First-principles data

Calculations on 3-atom W cluster on the TiN(111) surface terminated with a monolayer of O substituting for the next N layer with r2SCAN+rVV10 (remark: an idealized termination; this method missed its lab check; reactions weren't searched for, so a lower one may exist) yield an energy of the surface-bond-breaking configuration relative to the lowest-energy intact configuration of -2.63 eV.